Simulation summary

r2SCAN meta-GGA run on triclinic C12Lu2Zr11 (P-1) finished: ΔE_f = -0.92 eV per atom
r²SCAN+rVV10 run on tetragonal Cd3Se2Te(116) surface (I-4m2) finished: E_surf = 0.42 J m-2
r²SCAN+rVV10 run on Cs2UO4 (Pnma) finished: volume = 21.7 Å³/atom
r2SCAN meta-GGA run on monoclinic BaCa2Li4N6Si2(100) surface (C2/m) (remark: perhaps lowered by a distortion) finished: E_surf = 0.69 J m-2
r2SCAN meta-GGA run on monoclinic AgCu2O4(110) surface (P21) finished: E_surf = 0.95 J m-2
r2SCAN meta-GGA run on hexagonal B3Os2 (P63/mmc), interstitial H finished: binding energy (BE) of one additional H atom = -1.90 eV
r²SCAN+rVV10 run on LiSrAs (P-6m2) finished: ΔE_f = -1.12 eV per atom
RPBE run on tetragonal BNi8Pt8(111) surface (I4/mmm), slab: large finished: H2O adsorption energy using the revised PBE functional of Hammer, Hansen and Nørskov = -0.45 eV, NH3 adsorption energy using the revised PBE functional of Hammer, Hansen and Nørskov = -1.24 eV, RPBE adsorption energy difference (H2O minus NH3) = 0.79 eV
r2SCAN meta-GGA run on monoclinic Cl5IrSn (P21) finished: mass per unit volume = 3.86 g/cm³, ΔE vs. competing phases = 37 meV atom⁻¹, cohesive energy (E_coh) = 3.31 eV per atom
r²SCAN+rVV10 run on Ni8In4MoTe8 (P63/mmc) finished: total magnetic moment per atom = 0.00 Bohr magnetons per atom
r²SCAN+rVV10 run on Ra2RuH6 (Fm-3m) finished: ΔE_f = -0.60 eV per atom
r2SCAN meta-GGA run on tetragonal CNScTi (P4/mmm) finished: mass per unit volume = 4.59 g/cm³, ΔE vs. competing phases = 103 meV atom⁻¹, cohesive energy (E_coh) = 6.76 eV per atom, density of states at the Fermi level = 0.07 per eV per atom
DD-r²SCANH with spin-orbit coupling run on trigonal AsGeInO6 (P312) finished: computed VBM–CBM gap = 5.21 eV
r²SCAN+U run on orthorhombic CrLiO4Si (Cmcm), neutral O monovacancy, O-rich limit finished: E_form = 5.81 eV
r²SCAN+rVV10 run on BaRh5Sb3 (Cmcm) finished: volume = 20.2 Å³/atom
r2SCAN meta-GGA run on Si2SeS3 (P21/c) finished: mass per unit volume = 2.38 g/cm³, ΔE vs. competing phases = -1 meV atom⁻¹, cohesive energy (E_coh) = 4.16 eV per atom